Calculated properties

ωB97M-V//ωB97X-D3(BJ) gives gaseous WHCl (name: chlorohydridotungsten) a W 5d weight in the hole orbital created by vertical ionization of 80 %, a Cl 3p weight in the hole orbital created by vertical ionization of 17 % and a hole-orbital RMS radius (vertical ionisation) of 1.5 angstrom. ωB97M-V//ωB97X-D3(BJ) predicts that gaseous WBr2 (name: tungsten dibromide) has a W 5d weight in the hole orbital created by vertical ionization of 67 %, a Br 4p weight in the hole orbital created by vertical ionization of 31 % and a hole-orbital RMS radius (vertical ionisation) of 1.8 angstrom.